[DFT-PBEsol] orthorhombic Pb5STe2Se2 (Imm2), +1.5% strain along the [010] axis, no transverse cell relaxation: calculated band gap = 0.26 eV
[HISS+SOC] orthorhombic BTO (Amm2), +1.8% [001]/[010] shear strain: calculated band gap = 4.51 eV [lab value: unstrained BaTiO3 (tetragonal, P4mm): band gap 3.3 eV]
[OFR2] orthorhombic Ir2Ti (Cmmm): calculated band gap = 0.00 eV
[DFT-PBEsol] orthorhombic B7N3P3As (Imm2): calculated band gap = 0.15 eV
[LC-ωPBE] Cu3N (Pm-3m), +1.6% biaxial strain in the (110) plane, other dimensions held: calculated band gap = 4.99 eV [lab value: unstrained Cu3N (Pm-3m): band gap 1.75 eV]
[DFT-HSE06] tetragonal Al4Hf2Y (I4/mmm), (001) in-plane biaxial strain of -1.6%: calculated band gap = 0.00 eV
[DFT-HSE06] monoclinic SnBa2O2S2 (P21/m): calculated band gap = 3.44 eV
[DFT-r2SCAN] orthorhombic Al4PAs3 (Amm2), lattice parameters set to Ga4PAs3 values: calculated band gap = 1.63 eV